Simulation summary

rhombohedral hexalithium uranate (Li6UO6) in R-3m, nitrogen on the oxygen site, 1 of 24 replaced
functional: r2SCAN
energy of substitution: 5.5 eV

wurtz-kesterite Ag2ZnSiS4, mercury on the zinc site, 1 of 4 replaced
functional: rMS-RPBEl
remark: doubtful: it includes the strain energy of another functional's geometry
energy of substitution: 1.3 eV

tetragonal CaGa4 in I4/mmm, sodium on the calcium site, 1 of 9 replaced
functional: PET-OMat-S (machine-learned potential)
energy of substitution: 1.1 eV

tetragonal Fe9CoPt2 in P4/mmm, ruthenium on the iron site (site 1 of 4), 1 of 18 replaced
functional: PET-OMat-S (machine-learned potential)
energy of substitution: 0.8 eV